DFT results

Compound; Symmetry; Theory; Result
Ag₂Au₆Sn; C2/m, #12; r2SCAN; "mean Bader effective charge QB of Ag 0.26 e; mean Bader effective charge QB of Au -0.23 e; mean Bader effective charge QB of Sn 0.87 e"
Fe₆RhPt; P4/mmm, #123; r2SCAN; "mean Bader effective charge QB of Fe 0.33 e; mean Bader effective charge QB of Rh -0.76 e; mean Bader effective charge QB of Pt -1.23 e"
Sc₃RuSi₃; C2/m, #12; r2SCAN; "mean Bader effective charge QB of Sc 1.52 e; mean Bader effective charge QB of Ru -1.52 e; mean Bader effective charge QB of Si -1.01 e"
Fe2IrI8; Cm; r²SCAN+U+rVV10; "mean Bader effective charge QB of Fe 1.05 e; mean Bader effective charge QB of Ir 0.19 e; mean Bader effective charge QB of I -0.29 e"